Ca2Mn3ReO16 (Cm); HSE06+D3(BJ) (remark: doubtful: it includes the strain energy of another functional's geometry); excess enthalpy over a mechanical mixture of P-3m1 CaMn2O8 and P-3m1 CaRe2O8 0.689 meV atom⁻¹
CaMnReO8 (Cm); PBEsol (remark: doubtful: it includes the strain energy of another functional's geometry); excess enthalpy over a mechanical mixture of P-3m1 CaMn2O8 and P-3m1 CaRe2O8 -1.085 meV atom⁻¹